According to r2SCAN+rVV10+SOC, PbSn₂ZnSeS₃ in Cm, monoclinic has an E_f of -0.60 eV per atom. At the DFT (r2SCAN) level, Ba3NbSn2O9 in P-3m1 shows a lowest ω_opt(Γ) (< 0 if imaginary) of -73.14 1/cm.